Relaxed structures from a DFT study of Ga on Zr's site next to Ge on Zr's site in ZrO2 (P21/c)

They can include metastable forms, forms that only their symmetry keeps from distorting, and reference structures, such as a clean host or a free molecule. Many lattices were held, and may come from another functional. Learned potentials proposed many of the starting structures, and made any amorphous part.

A supercell with the defect (1 Ga, 1 Ge, 96 O and 46 Zr atoms, net moment 1 μB), relaxed in HSE06:
144
Lattice="-4.2917 -10.4497 -5.2508 4.2917 -10.4497 5.2508 -11.1685 5.2249 5.2802" pbc="T T T"
Zr -3.479 -10.339 -3.738
O -4.946 -9.084 -2.806
O -4.495 -6.54 -2.478
O -4.409 -11.666 -2.292
O -2.61 -9.528 -1.87
O -2.572 -4.273 -1.867
O -2.632 -14.77 -1.843
O -7.738 -9.531 -1.843
Zr -6.052 -10.694 -1.467
Zr -6.047 -5.431 -1.49
Zr -3.806 -13.263 -1.085
Zr -8.955 -8.065 -1.087
Zr -3.801 -8.074 -1.119
O -2.115 -17.379 -0.773
O -2.082 -12.167 -0.757
O -7.253 -6.923 -0.766
O -2.125 -6.923 -0.773
O -7.279 -12.144 -0.719
O -12.496 -6.883 -0.723
O -5.37 -14.408 -0.105
O -0.216 -14.44 -0.124
O -10.529 -9.167 -0.114
O -5.357 -9.167 -0.12
O -0.244 -9.205 -0.136
O -10.538 -3.965 -0.104
O -5.289 -3.917 -0.134
O -10.097 -6.502 0.136
O -4.948 -11.73 0.221
O -4.93 -6.464 0.154
O 0.015 -1.634 0.408
O -2.944 -3.442 0.726
O -3.029 -13.97 0.81
O -8.183 -8.754 0.799
O -3.032 -8.754 0.782
O -13.435 -3.547 0.8
O -8.18 -3.524 0.8
Zr -1.379 -18.037 1.13
Zr -1.327 -12.843 1.118
Zr -11.666 -7.619 1.115
Zr -6.478 -7.605 1.122
Zr -1.341 -7.616 1.113
Zr -11.697 -2.417 1.111
Zr -6.484 -2.37 1.12
Zr -6.506 -12.842 1.15
Ga -1.455 -2.442 1.318
Zr 0.905 -15.462 1.519
Zr -4.25 -15.44 1.542
Zr -9.398 -10.229 1.548
Zr 0.891 -10.214 1.486
Zr -9.402 -5.006 1.54
Zr -4.195 -4.955 1.519
Zr 0.881 -4.988 1.503
Zr -4.234 -10.224 1.552
Zr -4.179 0.188 1.551
O -2.53 -6.108 1.842
O -7.696 -0.895 1.85
O -2.539 -16.584 1.871
O -7.704 -11.364 1.887
O -2.506 -11.349 1.866
O -12.892 -6.157 1.873
O -7.698 -6.139 1.859
O -2.5 -0.972 1.918
O -5.803 -14.339 2.526
O -0.63 -14.314 2.522
O -10.965 -9.116 2.522
O -5.796 -9.104 2.52
O -0.61 -9.097 2.511
O -10.973 -3.887 2.513
O -5.794 -3.877 2.491
O -0.67 -3.78 2.487
O -5.781 1.335 2.507
O -5.37 -17.018 2.769
O -10.529 -11.818 2.769
O -5.363 -11.79 2.808
O -0.147 -11.773 2.775
O -10.53 -6.568 2.766
O -5.35 -6.55 2.784
O -0.218 -6.54 2.77
O -10.53 -1.336 2.771
O -5.362 -1.336 2.764
O -3.46 -14.76 3.43
O -8.614 -14.736 3.384
O -8.636 -9.55 3.444
O -3.448 -9.528 3.422
O 1.765 -9.51 3.361
O -8.629 -4.325 3.415
O -3.448 -4.273 3.385
O -8.637 0.937 3.42
Zr -12.088 -10.679 3.737
Zr -12.102 -5.448 3.737
Zr -6.928 -5.446 3.742
Zr -1.765 -5.431 3.744
Zr -6.943 -0.193 3.733
Zr -6.946 -15.92 3.752
Zr -6.936 -10.687 3.772
Zr -1.751 -10.671 3.753
Zr -12.071 -0.257 3.758
Zr 0.547 -13.264 4.15
Zr -9.856 -13.345 4.174
Zr -4.678 -13.286 4.182
Zr -9.836 -8.058 4.169
Zr -4.673 -8.06 4.172
Zr 0.498 -8.064 4.152
Zr -9.843 -2.835 4.163
Zr -4.679 -2.824 4.166
Zr -9.933 2.397 4.223
O 2.467 -11.888 4.352
O -8.147 -12.187 4.487
O -2.955 -12.149 4.489
O -8.125 -6.931 4.49
O -2.973 -6.901 4.488
O -8.135 -1.698 4.466
O -11.36 -14.739 4.969
O -6.239 -9.181 5.148
O -1.068 -9.18 5.128
O -6.235 -3.957 5.127
O -11.303 1.079 5.093
O -10.966 -11.789 5.413
O -5.816 -11.732 5.415
O -0.592 -11.719 5.386
O -10.924 -6.512 5.412
O -0.622 -6.501 5.397
O -10.939 -1.365 5.426
O -5.801 -1.261 5.391
O -5.799 -6.514 5.452
O -3.885 -8.756 6.031
O 1.266 -8.76 6.021
O -9.066 -3.517 6.022
O -3.907 -3.545 6.038
O -9.072 -8.718 6.07
O -9.044 1.683 6.055
Zr -7.381 -2.37 6.35
Zr -7.382 -7.597 6.401
Zr -2.184 -7.627 6.365
Zr -5.113 -10.208 6.8
Zr -5.109 -5.008 6.799
O -8.576 -11.362 7.095
O -3.434 -6.172 7.133
O -8.516 -6.031 7.104
O -8.575 -0.906 7.111
O -6.754 -3.903 7.747
O -6.661 -9.044 7.757
O -6.334 -6.424 8.191
Ge -7.819 -5.263 8.75
